Within DFT (PBE), GdScO3 in No. 62 (-1.5% uniaxial strain along [100]) is found to have a computed energy band gap of 3.2 eV.

Within DFT (PBEsol), InP (-0.5% biaxial strain in the (001) plane) is found to have a computed energy band gap of 0.3 eV. In experiments on unstrained InP (sphalerite, F-43m), the band gap is 1.35 eV (at Γ).

Within WC, Ta2NbC3 in No. 187 is found to have a computed energy band gap of 0.0 eV.

Within DFT (PBE), Cu2FeSnSe4 in No. 42 is found to have a computed energy band gap of 0.0 eV. As measured, Cu2FeSnSe4 (stannite, I-42m) has an optical gap of 1.18 eV (approximate, film grown at 400 C, UV-visible spectrophotometry).

Li2SrTa2S7 in No. 139 was studied in r2SCAN meta-GGA, where its computed energy band gap equals 0.0 eV.

Cr2F5 in No. 15 was studied in r2SCAN meta-GGA, where its computed energy band gap equals 0.7 eV.

ordered PbHf0.5Ti0.5O3 in No. 99 (started as Cm) was studied in HSE06 hybrid DFT, where its computed energy band gap equals 3.8 eV.

Te in Pbam (at 4 GPa) was studied in WC, where its computed energy band gap equals 0.0 eV. Experiment gives Te (P3121) at ambient pressure a band gap of 0.33 eV (298 K).

Within HSE06@PBE, 2H-SiC (started as wurtzite) is found to have a computed energy band gap of 3.2 eV. Experimentally, it has a band gap of 3.2 eV (2H).

Ag5CuSn2 in Pm (+2.4% biaxial strain in the (001) plane) was studied in DFT (PBEsol), where its computed energy band gap equals 0.0 eV.

Cu2ZnSnSe4 in No. 121 was studied in HSE06 hybrid DFT, where its computed energy band gap equals 0.6 eV. Experimentally, Cu2ZnSnSe4 (tetragonal, I-4) has a band gap of 1.0 eV.

HfTa3C4 in No. 221 (+1% biaxial strain in the (111) plane) was studied in DFT (PBE), where its computed energy band gap equals 0.0 eV.